Simulation summary

r²SCAN gives a Ga-on-Ta substitution (Ga_{Ta}) in ferroelectric strontium bismuth tantalum oxide (remark: this charge state isn't settled) a nearest-neighbour Ga–O distance, charge state +2 of 1.87 Å, a displacement of Ga from the lattice site in charge state +2 of 0.34 Å, a nearest-neighbour Ga–O distance, charge state +1 of 1.86 Å and a displacement of Ga from the lattice site in charge state +1 of 0.38 Å.